Calculated properties

With r²SCAN, we obtain for W3Ge (Pm-3n, no. 223) a magnetic moment of 0.0 μB per atom.
Calculations on K8ScS4 (F-43m) with r2SCAN+rVV10 (remark: the magnetic order is undecided) yield a magnetic moment of 0.1 μB per atom.
Calculations on Cu4CaN2 (P4_2/mnm, no. 136) with r²SCAN yield a magnetic moment of 0.0 μB per atom.
With r²SCAN, we obtain for Re2PtO6 (P-31m, no. 162) a magnetic moment of 0.0 μB per atom.
Calculations on AlLiS2 (I-42d, no. 122) with r²SCAN yield a magnetic moment of 0.0 μB per atom.
Calculations on Mg2MnAu3Sb3 (P21/c) with r²SCAN yield a magnetic moment of 0.0 μB per atom.
With HSE06, we obtain for MoGeAs (C2/m, no. 12) a magnetic moment of 0.0 μB per atom.
Calculations on SnNiLi2 (F-43m, no. 216) with r²SCAN yield a magnetic moment of 0.0 μB per atom.